{"formula": "tetragonal BaAg2Ge2", "sg": "#139", "case": "+2.4% strain along [100], no Poisson relaxation", "xc": "DFT (PBEsol)", "electronic density of states near the Fermi level (within about 0.2 eV) [states/eV per atom]": 0.366, "E_strain [meV/atom]": 4.344, "axial stress under uniaxial loading (tensile positive) [GPa]": 2.699}
{"formula": "orthorhombic Ca3ZnO4", "sg": "#38", "xc": "MACE-MPA-0 (machine-learned potential)", "bulk modulus [GPa]": 66}
{"formula": "fcc argon", "xc": "B3LYP", "theoretical lowest direct band-gap energy E_dir [eV]": 10.35, "measured": "band gap 14.2 eV (fcc)"}
{"formula": "Ba2Pd2Ag", "sg": "C2/c", "xc": "MACE-MPA-0 (machine-learned potential)", "frequency of the lowest Γ-point optical mode (negative values denote imaginary frequencies) [cm^-1]": 49.36}
{"formula": "TiMoN", "sg": "I41md", "case": "+2% uniaxial strain along [110]", "xc": "DFT-LDA", "electronic density of states near the Fermi level (within about 0.2 eV) [states/eV per atom]": 0.741}
{"formula": "MnFe4Co3", "sg": "Pmm2", "xc": "PBEsol+DMFT", "largest paramagnetic-state d-shell local moment at long times [μB]": 1.373, "largest unscreened (instantaneous) d-shell local moment [μB]": 2.180, "m*/m_band": 2.100}
{"formula": "Rb2CaF2I2", "sg": "I4/mmm", "xc": "DFT (PBEsol)", "V/N [Å³ per atom]": 28.5}
{"formula": "tetragonal TaNbTe", "sg": "#99", "xc": "vdW-DF-cx", "formation energy [eV per atom]": -0.22}
{"formula": "Ag2CuAu2", "sg": "I4mm", "xc": "DFT (r2SCAN)", "crystallographic density Dx [g/cm^3]": 13.78, "mean distance to the closest neighbouring atom [Å]": 2.752, "unit cell dimension a [Å]": 2.862, "lattice parameter c [Å]": 19.81, "average distance from the Au site to the atoms in its nearest-neighbour shell [Å]": 2.975}
{"formula": "hexagonal FePdNi6", "sg": "#187", "xc": "DFT (PBEsol)", "electronic density of states near the Fermi level (within about 0.2 eV) [states/eV per atom]": 1.365, "spin polarization near the Fermi level [%]": -75.15, "maximum spin magnetic moment on a single atom [μB]": 2.895}
{"formula": "trigonal Ca2Au2AsSb", "sg": "#156", "xc": "DFT (PBEsol)", "remark": "doubtful", "lattice parameter c [Å]": 7.684}
{"formula": "trigonal GaAl2P3", "sg": "#156", "case": "under uniaxial strain of +1.6% in the [0001] direction", "xc": "MACE-MPA-0 (machine-learned potential)", "remark": "without LO-TO splitting", "ω_max(Γ) [cm^-1]": 427}